Calculated properties

Compound  Space group  Case  Functional  Remark  E_surf [J m-2]
HfTiMoCu  P4mm  (110) surface, 6.9 Å film  r²SCAN+SOC  -  2.13
RbNiBr3 (rubidium nickel tribromide)  P6_3/mmc, No. 194  (10-10) slab, film 18.8 angstroms in thickness  HISS  not the ground state; doubtful: it includes the strain energy of another functional's geometry  0.09
MgTiO3 (magnesium titanate)  P-1, No. 2  (100) slab, film 10.0 angstroms in thickness  r2SCAN  -  0.89
(10-10)-oriented Ti6Bi2P surface  P-62m, No. 189  film 18.8 angstroms in thickness  AM05  doubtful: it includes the strain energy of another functional's geometry  1.25
(101)-oriented Co2ZnAl3 surface  P4/mmm, No. 123  film 10.9 angstroms in thickness  r²SCAN+rVV10  -  2.27
Mg4ScZn5  P4/mmm  (110) surface, 6.9 Å film  r2SCAN  doubtful: the cells may differ in a second way, such as a distortion that only some of them made, so their differences needn't come from the stated change  0.94
(100)-oriented Pt5In surface  C2/m, No. 12  film 9.2 angstroms in thickness  PBEsol  -  1.55
(010)-oriented HfAu5 surface  Cmmm, No. 65  film 18.1 angstroms in thickness  SevenNet-l3i5 (machine-learned potential)  -  0.75
MgRh5Zn4  P4/mmm  (110) surface, 8.5 Å film  PET-OMAD-S (machine-learned potential)  -  1.78
(10-10)-oriented Ca4Mg3 surface  R-3, No. 148  film 8.6 angstroms in thickness  HSE06  doubtful: it includes the strain energy of another functional's geometry  0.58
(11-20)-oriented Na4BaAs2 surface  R-3m, No. 166  film 12.5 angstroms in thickness  HSEsol  doubtful: it includes the strain energy of another functional's geometry  0.48
Ti4CoZn3  P4/mmm  (110) surface, 6.4 Å film  PBEsol  -  2.00